Computed values

DFT-PBEsol run on Mg5Se2Te3 [R3m, No. 160] finished: Debye temperature from elastic constants = 200.2 K